Q: What does r2SCAN give for Ag<sub>4</sub>CaSi<sub>2</sub> [Cmmm, orthorhombic]?
A: The principal EFG component V<sub>zz</sub> at the Ca site is 0.35 ×10²¹ V/m², the Ca quadrupolar asymmetry parameter η<sub>Q</sub> is 0.44, the magnitude of the Ca quadrupole coupling constant is 0.345 MHz, the maximum calcium nuclear quadrupole resonance (NQR) frequency is 0.072 MHz, the principal EFG component V<sub>zz</sub> at the Si site is 1.21 ×10²¹ V/m² and the Si quadrupolar asymmetry parameter η<sub>Q</sub> is 0.10.

Q: What does r2SCAN give for UNiKS<sub>3</sub> [Cmcm, orthorhombic]?
A: The n(K 3p) per atom summed over filled states is 6.0, the K 3p-band center vs. E<sub>F</sub> (occupied states) is -14.42 eV, the n(Ni 3d) per atom summed over filled states is 8.7, the Ni 3d-band center vs. E<sub>F</sub> (occupied states) is -1.77 eV, the n(U 6d) per atom summed over filled states is 2.6 and the n(U 5f) per atom summed over filled states is 2.9.